{"compound": "Cd2ZnS3", "space_group": "I4/mmm", "method": "r²SCAN", "E_form [eV per atom]": -0.7}